DFT results

At the DFT-r2SCAN level, an O atom (bonded to 2 In and 2 Zn; 2.96 Å from the defect) at an O vacancy holding one H (charge +1; as H on metal; the missing O was bonded to 1 In, 1 Ga and 2 Zn; nearest metals In at 2.0 Å, Zn at 2.3 Å, Zn at 2.4 Å, Ga at 2.7 Å and Zn at 3.5 Å) in amorphous In-Ga-Zn oxide (In:Ga:Zn = 1:1:2) (remark: such values missed their lab check; a learned potential made the glass; includes a lasting rearrangement of the glass) shows a quadrupole coupling C_Q of ¹⁷O of 1.37 MHz and a field-gradient asymmetry η of 0.61.
According to LAK on r²SCAN geometries, a Zn atom (bonded to 4 O; 2.41 Å from the defect) at interstitial H (charge +1; as a hydroxyl; nearest metals Zn at 2.4 Å, Zn at 2.4 Å, In at 2.7 Å, In at 2.7 Å and In at 2.7 Å) in amorphous InGaZnO4 of low density (5.24 g/cm³) (remark: such values missed their lab check; a learned potential made the glass) has a quadrupole coupling C_Q of ⁶⁷Zn of 19.2 MHz.
According to rev-vdW-DF2, Cu in place of one Ni atom 5.2 Å below the ferromagnetic Ni(100) surface (remark: this method missed its lab check on pure metals) has a substitution energy (Cu taken from solid Cu, Ni returned to ferromagnetic solid Ni) of 0.15 eV.
At the PBEsol ΔSCF on HSE06 geometries level, the mean line of the regular Hf atoms inside the amorphous HfO2 in a stack of amorphous HfO2 on amorphous InGaZnO4 (remark: one small model of the interface) shows a difference of the Hf 4f binding energy from that of gaseous HfF4 (the solid's counted from the valence band maximum of amorphous InGaZnO4, and the gas's from the vacuum level) of -10.65 eV.
According to DFT-r2SCAN, P21/c Hf$_{0.5}$Zr$_{0.5}$O$_2$ (cell and ions relaxed to zero stress, single Hf$_{16}$Zr$_{16}$O$_{64}$ SQS cell) (remark: not checked against measurements) has an energy relative to the polar Pca21 phase of -55.7 meV per formula unit.
According to transition-state theory on optB88-vdW//r²SCAN+rVV10, MoO2Cl2 adsorbed on a full inhibitor layer of diethyl sulfide (bound by Et2S → C2H5S* + C2H5*; 2.2 per nm²), less one molecule per cell, on clean TiN(100) surface (1.78 nm² supercell, gas pressure 10 Pa) (remark: not checked against measurements; with estimated vibrations) has a log10 of the equilibrium fractional coverage by the intact molecule, ignoring reactions (400 °C) of 0.0.
At the optB88-vdW//r²SCAN+rVV10 level, the reaction Ru(dmbd)(CO)3 → Ru(dmbd)(CO)2* + CO* (Ru(dmbd)(CO)3 = tricarbonyl(2,3-dimethylbutadiene)ruthenium) at a full inhibitor layer of ethanol (bound by EtOH → C2H5O* + ½ H2; 5.7 per nm²), less one molecule per cell, on pristine Ru(0001) (1.57 nm² surface unit cell) (remark: not checked against measurements; the inhibitors move aside, over an unknown barrier) shows a reaction energy (from the separated reactants to the adsorbed products) of -1.63 eV.
At the r²SCAN+rVV10 level, the reaction O-ZnEt* + H2O → O-Zn(OH)* + C2H6 (co-reactant's ligand exchange; following O-H* + ZnEt2 → O-ZnEt* + C2H6; the grafted Zn is bonded to one O and one OH of the surface) on hydroxylated wurtzite ZnO(0001) with 5.6 bridging OH/nm² (surface cell area 1.08 nm²) (remark: the polar slab has an unscreened field) shows a zero-point correction to the activation barrier (from the adsorbed state) of -0.13 eV, a zero-point correction to the transition-state energy (relative to the separated reactants) of 0.02 eV, a zero-point correction to the adsorption energy before reaction of 0.15 eV and a zero-point correction to the reaction energy (from the separated reactants to the separated products) of 0.13 eV.